Calculated properties

At the r2SCAN on HSE06 geometries level, interstitial vanadium (V, which isn't a vacancy) in diamond cubic Si (Fd-3m) (charge +1, spin 2, about D2d symmetry, nucleus: Si with 4 Si at 2.35 to 2.36 Å, 4.52 Å from the atom with the most spin, mean of 8 alike) (remark: the ground state is unsure) shows a net spin on the atom (in its Voronoi cell) of 0.006 electrons.